Simulation summary

* the reaction SiF2I2* → SiFI2* + F* on Si-terminated HfSi(210) (axes b < c < a): harmonic transition-state theory on r2SCAN+rVV10//rev-vdW-DF2 (remark: the same calculation in rev-vdW-DF2 missed its lab check on barriers; it probably has a faster way to split) log₁₀(k_−1/s⁻¹), reverse step, per site with θ = 1 for each reacting adsorbate, T = 300 °C -3.3, log10 γ at 300 °C, γ = reaction probability per gas-surface collision 0.0
* amorphous In-Zn-O with In:Zn = 1:2, O atom (bonded to 1 In and 3 Zn; 3.52 Å from the defect) at interstitial H (charge +1; as a hydroxyl; nearest metals Zn at 2.4 Å, Zn at 2.4 Å, Zn at 2.5 Å, Zn at 2.6 Å and In at 2.6 Å): HSE06 on r2SCAN geometries (remark: such values missed their lab check; a learned potential made the glass; the sign means little, as η is near 1) ¹⁷O QCC (C_Q) -1.83 MHz
* the reaction CH3N(CH2)CH3* → CH3N(CH2)CH2* + H* on Al/Cu-terminated θ-CuAl2(101): rev-vdW-DF2 length of the breaking C-H bond in the transition state 1.83 Å, absolute value of the transition-state imaginary frequency, frozen slab 698 cm^-1, net adsorbate charge at the transition state from Bader analysis -0.59 e, change in forward activation energy on including zero-point energy -0.19 eV
* ordered Hf₀.₅Zr₀.₅O₂ [Pc], fluorine–gallium complex (F_O–Ga_Hf), polar orthorhombic phase, Hf and Zr in alternate (001) planes, charge +1, spin 1/2, on the O site with 2 Hf and 1 Zr at a mean 2.11 Å, about C1 symmetry, nucleus: O with 2 Hf at 2.01 to 2.21 Å and 1 Zr at 2.16 Å, 2.68 Å from the atom with the most spin: HSE06 (remark: a lower, rearranged state exists) smallest-magnitude principal value of the ¹⁷O hyperfine tensor 0.44 MHz, intermediate-magnitude principal value of the ¹⁷O hyperfine tensor 0.57 MHz, oxygen-17 hyperfine interaction tensor eigenvalue farthest from zero -24.4 MHz, core spin-polarisation contribution to A_iso(¹⁷O) 6.83 MHz
* reaction of adsorbed CH₃OH with adsorbed O to give adsorbed CH₃O and adsorbed OH on Ru(101̄5) pre-covered with 8.9 O atoms per nm², supercell area of 1.35 nm²: rev-vdW-DF2 (remark: this method missed its lab check on clean surfaces' barriers; the layer rearranges into a higher form than its reference, and a lower one may exist; the search may have missed a lower arrangement of the layer; the top lies below the separated reactants or products) E_a,rev (from separately adsorbed products) 0.23 eV, coverage-induced shift of the transition-state energy from its clean-surface value, both relative to the gas phase 0.65 eV
* diamond cubic silicon [Fd3̄m], arsenic–nickel complex (As_Si–Niᵢ), total magnetic moment 0 μB for q = +1 and 1 μB for q = 0: r2SCAN (remark: the pair isn't bound at some charges; depends on the cell's size; such barriers missed their lab check, and real ones can be far lower) Marcus activation energy for electron capture by the defect in charge state +1 0.01 eV
* 4H-silicon carbide, oxygen–scandium complex (O_C–Sc_Si), 4H polytype, charge 0, spin 1/2, on the hexagonal site of C and the quasi-cubic site of Si, about C1 symmetry, nucleus: O with 2 Si at 1.73 Å and 1 Sc at 2.05 Å, part of the defect, 2.54 Å from the atom with the most spin: HSE06 p-orbital spin population in the atom's PAW sphere 0.051 electrons
* single N atom inserted into amorphous Ti₃₇Al₂₇C₃₆, averaged over cells, excluding ZPE: PBEsol on rescaled r2SCAN geometries (remark: not checked against measurements; the glass itself settled at a site, which makes this unsure; a cell of the glass isn't fully settled; the settled glass's own saddles weren't calculated, which makes the barrier unsure; a most stable site has a host atom moved to another place, and a lower one may have been missed; for H in metallic glasses such barriers are mostly above the measured ones; a learned potential made the glass) diffusion barrier 1.86 eV
* IrSi (iridium monosilicide) [Pnma], interstitial osmium diffusion, cell setting with b < a < c: PBEsol on r2SCAN geometries (remark: not checked against measurements) energy barrier for migration parallel to [010] 1.92 eV, barrier to migration parallel to the (001) plane 2.58 eV, migration barrier in all three dimensions 2.58 eV, solution energy at the highest saddle point, relative to bulk Os 4.95 eV
* clean hexagonal La₂O₃(0001), C atom (bonded to 3 H and Si; one of 2 alike) of intact adsorbed SiMe2(NMe2)2, surface concentration Γ = 0.83 nm⁻²: r2SCAN ΔSCF on r2SCAN+rVV10 geometries (remark: not checked against measurements; a little less sure, as it converged slowly) carbon 1s core-level shift (CLS) vs. the C atom with 3 H and one Si as nearest neighbours in the free SiMe2(NMe2)2 molecule -1.41 eV, screening contribution to ΔBE(C 1s) relative to C bonded to 3 H and Si in gaseous (CH3)2Si[N(CH3)2]2 -1.06 eV
* Ga dangling bond (backed by three N) after F addition, near the interface of Si₃N₄ on the polar faces of GaN, 0.6 Å inside GaN from interface 1, Si₃N₄/GaN on the (0001) Ga face: HSE06 (remark: one site in one model; the passivant also bonds to other atoms) integrated spin density in charge state +1 1 Bohr magnetons, minimum bond length at the F atom (F–Si bond), charge state +1 1.835 Å, atomic charge of F in the intrinsic atomic orbital basis, charge state +1 -0.48 e, maximum on-site spin moment from Hirshfeld partitioning, on N, charge state +1 0.58 Bohr magnetons
* amorphous In-Ga oxide (In:Ga = 1:2), In atom (bonded to 5 O; 3.35 Å from the defect) at interstitial H (charge +1; as a hydroxyl; nearest metals Ga at 2.4 Å, In at 2.6 Å, In at 2.7 Å, In at 2.9 Å and Ga at 3.1 Å): HSE06 on r2SCAN geometries (remark: such values missed their lab check, which had only other elements; a learned potential made the glass) C_Q (e²qQ/h) of ¹¹⁵In 370 MHz
* AlN(101̄0) (clean surface), reaction NH2N(CH3)2(g) → NH2* + N(CH3)2* (dissociative adsorption; NH2 goes to the N atom and N(CH3)2 to the Al atom) at two top atoms that face each other across a trough (bare Al and bare N), cell area 1.23 nm²: r2SCAN+rVV10 (remark: not checked against measurements) binding energy of the reactant to the surface (negative if bound) -2.83 eV, reaction energy relative to the separated reactants -1.12 eV
* H₂O₂-mediated oxidation of the Si–Si bond of SiF₃-Si(GeH₃)₃ (a molecular model of SiGe) in water, 1 M etchant, +3 explicit H2O, multi-step oxidation: LC-ωPBE-D3(BJ)/SMD//B3LYP-D4 (remark: this method missed its lab check; the change with temperature is unreliable) common logarithm of the transition-state theory (TST) rate per bond per second in 1 molar etchant at 80 °C -1.8
* amorphous In-Ga-Zn oxide (In:Ga:Zn = 10:1:1), O atom (neighbours In at 2.06 Å (which has 5 O), In at 2.11 Å (5 O), In at 2.15 Å (5 O)), defect-free, quenched sample 5, 1 eV broadening, energy scale calibrated to ZnO's measured peak: r2SCAN with half a core hole (remark: such values missed their lab check; a learned potential made the glass) X-ray absorption onset E_onset at the O K edge (0.25 Mb criterion) 530.81 eV, spectral centroid E_c of the oxygen K-edge absorption in the range 528 to 548 eV 538.50 eV, oxygen K-edge absorption peak energy (1st of 2 peaks) 533.4 eV, energy position of oxygen K-edge XANES peak 2 of 2 538.2 eV
* atomic N adsorbed on α-cristobalite SiO2(101) with 4.9 Si-H per nm², at an adsorbate coverage of 0.61 per square nanometre: r2SCAN+rVV10 (remark: at best metastable, as a reacted form is lower in r2SCAN+rVV10; a bond of the surface opens) adsorbate charge state from Bader charge analysis (net charge, electron gain negative) -0.67 e, shift in the local vacuum level above the surface upon adsorption 0.01 eV, modulus of the adsorbate's Hirshfeld-projected spin magnetic moment 0.69 Bohr magnetons
* SnO₂ (stannic oxide) [P4₂/mnm], rutile-type structure, uniaxial tension along [001], other stresses relaxed: r2SCAN (remark: this method missed its lab check; in r2SCAN an instability sets in before the peak) theoretical tensile strength, taken at the first true-stress peak 36.0 GPa, ideal strength to Young's modulus ratio 0.109
* HfN [Fm-3m], in tension along [111], other stresses relaxed: r2SCAN (remark: past the first instability in r2SCAN) lateral strain in the [11̄0] direction at 50% elongation -4.6 %
* clean In₀.₅Ga₀.₅As(110) surface, F atom (bonded to Ga of the surface) of reacted ClF3 (split into Cl (on As and In), F (on Ga), F (on In) and F (on Ga and In)), surface concentration Γ = 0.69 nm⁻²: PBEsol ΔSCF on r2SCAN+rVV10 geometries (remark: not checked against measurements; the alloy is an ordered stand-in; other products may be lower) E_B(F 1s) minus mean E_B of the 3 F bonded to Cl in gaseous ClF₃ -4.81 eV
* baddeleyite (zirconium oxide), germanium–germanium complex (Ge_Zr–Ge_Zr), lowest-energy configuration for each charge state: HSE06 (remark: not checked against measurements) variation in defect formation energy with Fermi level at the top of the valence band, charge state -2, isotropic volume change of -1.5% 85 meV, variation in defect formation energy with Fermi level at the top of the valence band, charge state -2, isotropic volume change of +1.5% -59 meV, formation energy at -2% (001) biaxial strain relative to the unstrained crystal, charge state -2, Fermi level at the valence band maximum -42 meV, formation energy at +2% (001) biaxial strain relative to the unstrained crystal, charge state -2, Fermi level at the valence band maximum -50 meV, change in defect formation energy at -1% strain under uniaxial stress along [100], charge state -2, Fermi level at the VBM 59 meV, change in defect formation energy at +1% strain under uniaxial stress along [100], charge state -2, Fermi level at the VBM -58 meV
* clean (1̄11)-oriented monoclinic HfO₂ surface, surface Hf atom (bonded to 6 O, and to F of the adsorbate; 1.3 Å below the adsorbate-free surface's top heavy atom) beside reacted SiMe3F (split into C3H9Si (on O) and F (on Hf)), surface concentration Γ = 0.76 nm⁻²: r2SCAN+rVV10 (remark: other products may be lower) minimum bond distance r_min(Hf–O) 2.05 Å, longest Hf–O bond 2.23 Å, substrate–adsorbate bond distance d(Hf–F) 2.02 Å
* amorphous Ga-Zn-O with Ga:Zn = 5:1, O atom (neighbours Ga at 1.84 Å (which has 4 O), Zn at 2.04 Å (3 O), Zn at 2.06 Å (4 O), Zn at 2.10 Å (5 O); 2.65 Å from the defect) at an O vacancy (charge 0; the missing O was bonded to 1 Ga and 2 Zn; nearest metals Ga at 1.5 Å, Zn at 1.6 Å, Zn at 2.5 Å, Ga at 3.2 Å and Ga at 3.5 Å): r2SCAN with a full core hole (remark: such values missed their lab check; a learned potential made the glass) O K-edge onset energy relative to that of the same atom in the defect-free cell 0.07 eV, O K-edge absorption centroid shift relative to the same atom without the defect -0.04 eV
* amorphous In-Zn-O with In:Zn = 5:1, O atom (bonded to 4 In; 2.84 Å from the defect) at interstitial H (charge +1; as a hydroxyl; nearest metals In at 2.6 Å, In at 2.6 Å, In at 2.6 Å, In at 2.8 Å and In at 3.4 Å): LAK on r2SCAN geometries (remark: such values missed their lab check; a learned potential made the glass; the sign means little, as η is near 1) ¹⁷O QCC (C_Q) -2.56 MHz
* monoclinic gallia, substitutional zinc on the gallium site, at the Ga site with 4 O neighbors (average distance 1.84 Å), spin moment 2 μB in the +1 charge state and 1 μB in the 0 charge state, with the 0 charge state in a metastable structure: HISS (remark: such values missed their lab check) ΔE_rel at q = +1, initial geometry q = 0 1.28 eV, Huang-Rhys parameter for charge state +1, from the relaxed geometry of charge state 0 34, effective phonon energy ħΩ in charge state +1, along the +1/0 configuration coordinate 32 meV, ΔE_rel at q = 0, initial geometry q = +1 1.50 eV, Huang-Rhys parameter for charge state 0, from the relaxed geometry of charge state +1 35, effective phonon energy ħΩ in charge state 0, along the +1/0 configuration coordinate 38 meV